Computed values

| Formula | Symmetry | System | Functional | Result | experiment |
|---|---|---|---|---|---|
| UCu2P2 | P-3m1 | (11-20) surface, 3.8 Å film | PBEsol+D3(BJ)-ATM | density of states within about 0.2 eV of the Fermi energy 1.367 states/eV per atom; spin polarization around the Fermi energy 93.55 %; largest on-site spin moment 1.849 μB | - |
| chalcopyrite CuAlSe2 | I-42d | Ag substituting for Cu, 10% Ag | DFT-HSE06 | computed largest Eg near the Fermi energy 2.255 eV; computed occupied-unoccupied gap 2.255 eV | undoped CuAlSe2 (I-42d): band gap 2.7 eV |